Simulation summary

formula	space group	method	remark	low-frequency dielectric constant
Ga4AlAs5	I-4	DFT-PBEsol	doubtful	15